Q: What does rev-vdW-DF2 give for CH₂CCHC(CH₂)O adsorbed on the (010) surface of ScSi with mixed Sc/Si termination (lattice parameters c < a < b) (remark: this method missed its lab check)?
A: The formation energy relative to CH₄(g), H₂O(g) and H₂(g) is 4.03 eV.

Task: estimate the optB88-vdW//rev-vdW-DF2 result for Al(N(CH3)3) adsorbed on Cu(111) (remark: the same calculation in rev-vdW-DF2 missed its lab check).
Answer: formation energy relative to Al(s), CH₄(g), NH₃(g) and H₂(g) 1.49 eV

Task: estimate the optB88-vdW//rev-vdW-DF2 result for ring-C6 adsorbed on Si-terminated PtSi(011) (axes b < a < c) (ring-C6: a ring of bare carbon atoms) (remark: the same calculation in rev-vdW-DF2 missed its lab check).
Answer: formation energy with CH₄(g) and H₂(g) as reference states 12.87 eV

Task: estimate the DD-PBE0 result for O_i in a-In-Ga-Zn-O (In:Ga:Zn = 5:1:3) (at a site where it rests at charge 0 as a peroxide ion, with O bonded to In at 2.17 Å, In at 2.21 Å, and O bonded to Zn at 2.00 Å, Zn at 2.07 Å, Zn at 2.19 Å, Fermi level at the conduction band minimum, against ½O2) (remark: a learned potential made the glass; not checked against measurements, and a related check on crystals missed; a single hole may be bound too weakly; one site in one model).
Answer: E_form, charge state -1 -0.32 eV

Task: estimate the HISS result for N on O's site in amorphous In-Ga-Zn oxide (In:Ga:Zn = 3:2:1) (at an O site originally bonded to In at 2.08 Å, In at 2.13 Å, In at 2.27 Å, Fermi level at the conduction band minimum, against ½N2 and ½O2) (remark: a learned potential made the glass; not checked against measurements, and a related check on crystals missed; a single hole may be bound too weakly; one site in one model).
Answer: E_form, charge state 0 4.64 eV

Task: estimate the optB88-vdW//rev-vdW-DF2 result for SiH₂Cl adsorbed on the Co/Si termination of CoSi(100) (remark: the same calculation in rev-vdW-DF2 missed its lab check).
Answer: formation energy relative to SiH₄(g), HCl(g) and H₂(g) -2.12 eV

Task: estimate the r2SCAN+rVV10//rev-vdW-DF2 result for H atom adsorbed on Mo(110) at a N precoverage of 8.0 nm⁻² (1.12 nm² surface supercell) (remark: the same calculation in rev-vdW-DF2 missed its lab check on clean surfaces).
Answer: E_f [reference species: H₂(g)] -0.41 eV and change in adsorption energy relative to the clean surface (positive = weaker binding) 0.40 eV

Q: What does rev-vdW-DF2 give for Sc(cyclo[CCHCHCHCH]) adsorbed on Al/Sc-terminated Al3Sc(111) precovered with 10.3 N per nm² (1.16 nm² cell) (remark: this method missed its lab check on clean surfaces; the surface itself rearranges; the layer rearranges into a higher form than its reference, and a lower one may exist; may include a further rebuilding of the surface)?
A: The energy of formation from Sc(s), CH₄(g) and H₂(g) is 2.32 eV and the change in adsorption energy relative to the clean surface (positive = weaker binding) is -1.81 eV.

Q: What does optB88-vdW//rev-vdW-DF2 give for surface-bound CH₂CH on silicon-terminated tetragonal MoSi₂(112) (remark: the same calculation in rev-vdW-DF2 missed its lab check)?
A: The formation energy with CH₄(g) and H₂(g) as reference states is 1.66 eV.

Q: What does r²SCAN give for interstitial O in amorphous In-Zn oxide (In:Zn = 5:1) (at a site where it rests at charge 0 as a peroxide ion, with O bonded to In at 2.11 Å, In at 2.17 Å, and O bonded to In at 2.12 Å, In at 2.16 Å, Fermi level at the conduction band minimum, against ½O2) (remark: a learned potential made the glass; not checked against measurements, and a related check on crystals missed; one site in one model)?
A: The E_form, charge state 0 is 0.72 eV.

Task: estimate the rev-vdW-DF2 result for CH₃N(CH)NH₂ on Ru(0001) (remark: this method missed its lab check).
Answer: formation energy relative to CH₄(g), NH₃(g) and H₂(g) 2.14 eV

Q: What does DD-PBE0 give for O_i in a-In-Ga-Zn-O (In:Ga:Zn = 2:3:1) (site that forms a peroxide in charge state 0, with O–Ga bond lengths of 1.93 and 1.96 Å for one O and 2.00 and 2.07 Å for the other, E_F at the CBM, referenced to ½O₂) (remark: a learned potential made the glass; not checked against measurements, and a related check on crystals missed; one site in one model; includes a lasting rearrangement of the glass)?
A: The E_form, charge state -2 is -1.56 eV.

Q: What does optB88-vdW//rev-vdW-DF2 give for atomic H on the mixed Si/Ti-terminated Ti₅Si₃(0001) surface (remark: the same calculation in rev-vdW-DF2 missed its lab check; the program warned about an electronic state)?
A: The E_f [reference species: H₂(g)] is -1.32 eV.

Task: estimate the RPBE//rev-vdW-DF2 result for AlH(CH₃)₂Br on the Al-terminated (110) surface of Al₃Ta (remark: the same calculation in rev-vdW-DF2 missed its lab check).
Answer: formation energy relative to Al(s), HBr(g), CH₄(g) and H₂(g) -0.54 eV

Task: estimate the HISS result for interstitial H near the interface of amorphous HfO2 on amorphous InGaZnO4 (1.7 Å into the amorphous HfO2 from interface 1, bonded to 1 O at charge +1, bonded to 1 O at charge -1, Fermi level at the VBM of amorphous InGaZnO4, against H2 molecules) (remark: one site in one model; the H stays a proton, with its electrons on the stack's own atoms; not checked against measurements).
Answer: E_form(q = -1) 3.36 eV

Task: estimate the rev-vdW-DF2 result for MoH2Cp adsorbed on Mo/N-terminated β-Mo2N(001) (remark: this method missed its lab check).
Answer: energy of formation from Mo(s), CH₄(g) and H₂(g) 3.68 eV

Q: What does HSE06 give for O-site vacancy in amorphous quaternary In–Ga–Zn–O, In:Ga:Zn = 3:1:1 (O coordination 2 In + 1 Ga, mean of 3 sites, Fermi level at E_C, versus ½O₂) (remark: a learned potential made the glass; not checked against measurements; some of its traps are shallow in r2SCAN, and may ionise in a larger cell)?
A: The E_form, charge state 0 is 3.31 eV.

Task: estimate the r²SCAN result for one extra H2O molecule (intact or dissociated into two OH groups) in amorphous In-Ga-Zn-O (In:Ga:Zn = 10:1:1) (at a site beside a void where it rests at charge 0 as two hydroxyls, with O bonded to In at 2.15 Å, In at 2.17 Å, and O bonded to In at 2.22 Å, In at 2.23 Å, In at 2.25 Å, Fermi level at the conduction band minimum, against water vapour) (remark: a learned potential made the glass; not checked against measurements, and a related check on crystals missed; without dispersion; one site in one model).
Answer: E_form, charge state 0 -1.63 eV

Q: What does HISS give for interstitial H near the a-Al₂O₃/a-SiO₂ interface (z = 3.6 Å into a-SiO₂ (z = 0 at interface 2), nearest bonded atoms 1 O at q = +1 and 1 Si at q = -1, ε_F = ε_VBM of a-Al₂O₃, μ set by molecular H₂) (remark: one site in one model; not checked against measurements)?
A: The E_form(q = +1) is -3.34 eV and the E_form(q = -1) is 6.32 eV.

Task: estimate the r²SCAN result for an O vacancy near the interface of amorphous Al2O3 on amorphous InGaZn4O7 (1.4 Å into the amorphous InGaZn4O7 from interface 2, at a site bonded to 2 In + 2 Zn, Fermi level at the VBM of amorphous InGaZn4O7, against O2 molecules) (remark: one site in one model; not converged with the cell's size; a lower structure may be missing; not checked against measurements).
Answer: E_form(q = +2) 1.39 eV

Q: What does r²SCAN give for a neutral N monovacancy (VN) in cubic ZrN (space group Fm3̄m) (chemical potentials bounded by the elemental phases or spontaneous vacancy formation, competing compounds not considered) (remark: not checked against measurements)?
A: The formation energy under Zr-rich conditions is 0.00 eV and the formation energy under N-rich conditions is 2.21 eV.

Task: estimate the HSE06 result for the N₂ interstitial in amorphous Ga₂O₃ (site next to a void, relaxing at q = 0 to an N₂ molecule with no N–metal bonds, Fermi level at the CBM, referenced to gas-phase N₂) (remark: a learned potential made the glass; not checked against measurements; without dispersion; one site in one model).
Answer: E_form, charge state 0 1.22 eV

Task: estimate the HSE06 result for the N dopant at the O site of amorphous In-Zn-O with cation ratio In:Zn = 1:3 (O site with original O–Zn bond lengths of 1.92, 1.96, 1.99 and 2.02 Å, E_F at the CBM, referenced to ½N₂ and ½O₂) (remark: a learned potential made the glass; not checked against measurements, and a related check on crystals missed; a single hole may be bound too weakly; one site in one model).
Answer: E_form, charge state 0 4.70 eV

Q: What does HISS give for Al₂O₃/Si(001) interface with a nearby oxygen vacancy (1.4 Å into the amorphous Al2O3 from interface 1, the upper (001) face of Si against Al2O3, at a site bonded to 2 Al + 1 Si, Fermi level at the VBM of Si, against O2 molecules) (remark: one site in one model; a nearby site is lower; a lower state of another sort isn't counted; not checked against measurements)?
A: The E_form(q = 0) is 5.89 eV.